Simulation summary

Au2Gd2Sn(100) surface (space group P4/mbm, No. 127), 3.9 Å film / r²SCAN / specific surface energy 1.09 J m-2
SrBiF5 (space group C2/c), (110) surface, 8.4 Å film / HSE06 / specific surface energy 0.29 J m-2
Pb2S3Se3Sn4(110) surface (space group P2/m, No. 10), 10.8 Å film / vdW-DF2 / CBM depth below vacuum 4.53 eV
Al2HfTi3 (space group P-3m1, No. 164) / SOGGA / mean density of states in a window of roughly ±0.4 eV centred on E_F 0.980 states/eV per atom / G_H 73.32 GPa / E_Hill 183.3 GPa / elastic modulus C11 228.4 GPa / elastic modulus C12 97.96 GPa / elastic modulus C13 56.73 GPa
GaMg2(10-10) surface (space group P63/mmc, No. 194), 10.8 Å film / PBEsol / specific surface energy 0.65 J m-2
ScPtGa (space group Pnma), (010) surface, 8.7 Å film / PBEsol / mean density of states in a window of roughly ±0.2 eV centred on E_F 0.535 states/eV per atom
F4LiSc(001) surface (space group I41/a, No. 88), 5.0 Å film / r²SCAN+rVV10 / specific surface energy 0.62 J m-2
Hf5Ru6Ta(001) surface (space group Immm, No. 71), 13.6 Å film / HSE06 (remark: doubtful: it includes the strain energy of another functional's geometry) / specific surface energy 2.32 J m-2
Hf2InZn3 (space group Fmmm, No. 69), neutral hafnium-on-indium antisite defect (Hf_In), 36-atom cell / PBEsol / mean density of states in a window of roughly ±0.4 eV centred on E_F 0.529 states/eV per atom
AgAlSr2(010) surface (space group P21/m, No. 11), 9.3 Å film / HSE06 (remark: doubtful: it includes the strain energy of another functional's geometry) / specific surface energy 0.63 J m-2
AsSc3Te3 (space group P21/m, No. 11) / r²SCAN+D3(BJ) / mean density of states in a window of roughly ±0.4 eV centred on E_F 0.172 states/eV per atom
Al2As2InSb (space group P3m1, No. 156), neutral antimony vacancy (V_Sb) (next to 1 Al and 3 In), 48-atom cell, from the pure elements / r²SCAN+rVV10 / ΔE_f 0.98 eV
CCrHfN (space group P4/mmm, No. 123), phosphorus at the carbon position (P_C), 1 in 8 / PBEsol / mean density of states in a window of roughly ±0.4 eV centred on E_F 0.373 states/eV per atom / net μ_spin per cell 0.000 μB / maximum site-projected spin moment 2.289 μB
Mo3NbS8, neutral molybdenum vacancy (V_Mo) (site 3 of 3) in a sheet, 36-atom cell, from the pure elements / PET-OMat-S (machine-learned potential) / ΔE_f 6.27 eV
BiMg2SbSr (space group Cm, No. 8) / RS-DDH+SOC / calculated band gap 0.87 eV
Ti3Nb2Al2 (space group R-3m), (0001) surface, 20.0 Å film / PBEsol / mean density of states in a window of roughly ±0.2 eV centred on E_F 1.202 states/eV per atom